Simulation summary

At the r2SCAN level, the neutral $\mathrm{Va_{Sn}}$ defect in Sr$_{2}$SnO$_{4}$ in P4$_{2}$/ncm (Sn-rich) shows an unrelaxed defect formation energy of 12.20 eV and a change in total magnetization of 2 μ_B. At the r²SCAN with HSE06 band edges level, interstitial O in Pr4Ga2O9 in P21/c (remark: 4f levels left out) shows a double donor level (+/2+) above E$_{v}$ of 0.72 eV, a double donor level (+/2+) below E$_{c}$ of 4.43 eV, a donor level (0/+) above E$_{v}$ of 0.94 eV, a donor level (0/+) below E$_{c}$ of 4.21 eV, a transition level (2-/0) above E$_{v}$ of 2.17 eV and a transition level (2-/0) below E$_{c}$ of 2.98 eV. According to r²SCAN with HSE06 band edges, the $\mathrm{O_{i}}$ defect in B-type Y$_{2}$O$_{3}$ (under the most favorable growth conditions for the defect) (remark: further charges may be stable) has a defect formation energy at the valence band maximum (q = +1) of 1.42 eV, a defect formation energy at the valence band maximum (q = 0) of 1.73 eV, a defect formation energy at the valence band maximum (q = -1) of 4.19 eV and a defect formation energy at the valence band maximum (q = -2) of 6.54 eV. According to HSE06, the $\mathrm{La_{Hf}}$–$\mathrm{H_{i}}$ pair in monoclinic HfO$_{2}$ has a donor level (0/+) above E$_{v}$ of 0.51 eV, a donor level (0/+) below E$_{c}$ of 5.18 eV, a transition level (2-/0) above E$_{v}$ of 4.18 eV and a transition level (2-/0) below E$_{c}$ of 1.51 eV.